Computed values

SiC* on Rh(111) by rev-vdW-DF2 -> nearest surface Rh distance from adsorbate C 1.90 angstrom, nearest surface Rh distance from adsorbate Si 2.35 angstrom, C–Si bond distance in the adsorbate 1.93 angstrom